Simulation summary

| compound | space group | method | mean electronic dielectric constant ε$_∞$ | static refractive index n(0) averaged over directions |
|---|---|---|---|---|
| Cd1 Mg1 Se1 Te1 | Cc, no. 9 | r²SCAN | 5.656 | 2.378 |